DFT results

According to HSE06, ordered In0.5Al0.5As0.75Sb0.25 in P3m1 has a computed max. energy gap near EF of 0.878 eV and a computed HOMO-LUMO gap of 0.878 eV. According to r2SCAN+D3(BJ)-ATM, As substituting for O in BaAlBO3F2 in P-62c (1 in 18) has a net spin magnetic moment per cell of 1 Bohr magnetons and a largest on-site spin moment of 0.259 Bohr magnetons. At the LDA level, Si_B (site 2 of 2) in InGa2B2As5 in R3m (sublattice concentration 1/8) (remark: doubtful: it includes the strain energy of another functional's geometry) shows a ΔE_sub of -0.6 eV. At the HSE06 level, the BeCdSe2(100) surface in Pna2_1 (6.7 Å thin film) shows an IP of 6.5 eV. At the PBEsol+DMFT level, corundum-type Ti2O3 shows a max. long-lived d moment (PM state) of 0.147 Bohr magnetons and a largest instantaneous d-shell magnetic moment of 1.329 Bohr magnetons. At the HSE06 level, neutral V_N in Ca2NH in Fd-3m (32-atom simulation cell) shows a computed max. energy gap near EF of 1.072 eV, a computed HOMO-LUMO gap of 0.000 eV, a net spin magnetic moment per cell of 1 Bohr magnetons and a largest on-site spin moment of 0.022 Bohr magnetons. At the r²SCAN level, neutral V_Pt in PtNiPb2O6 in R3 (40-atom simulation cell) (remark: not the ground state) shows an average outward displacement of the defect's nearest neighbors of 0.248 Å and a largest displacement of a host atom of 1.358 Å. At the PBEsol level, ordered BeSiAs0.5P1.5 in C2 shows a bulk modulus B0 of 94 GPa. At the PBEsol level, the VMo3(110) surface in Fm-3m (6.5 Å thin film) shows a work function φ of 4.8 eV. At the r2SCAN+SOC level, Nb_Ta in TaWSi in Pnma (sublattice concentration 1/8) shows a near-Fermi-level density of states (DOS, window half-width ≈ 0.4 eV) of 0.560 states/eV per atom. According to HSEsol, a film, in (10-10) orientation, of Hf6ZnSn2 (≈13-Å-thick layer with the outermost Sn substituted by In, indices in the ordered crystal's lattice basis) has a computed Eg of 0.0 eV. At the HSE06 level, Ga3Al2B10P15 in P1 (far pair) (remark: doubtful: the reference from which the result counts may be unsound) shows a pair interaction energy (negative = attractive) of -0.041 eV. According to r2SCAN+SOC, Ag6InSb in I4/mmm has a near-Fermi-level density of states (DOS, window half-width ≈ 0.4 eV) of 0.254 states/eV per atom. At the PBEsol level, the Ti2BN(001) surface in Cmcm (6.0 Å thin film) shows a specific surface energy of 3.2 J/m^2. According to HSE12s, a neutral S vacancy (3-fold site) in a sheet of TiSnSSe3 (36-atom cell) (remark: doubtful) has a work function φ of 5.5 eV. At the PBEsol level, the (10-10) surface of Pd2Bi in P-62m (20.0 Å film) shows a computed Eg of 0.0 eV. As measured, bulk Pd2Bi (B8_1, P63/mmc) has a band gap of 0 eV (a metal, no gap).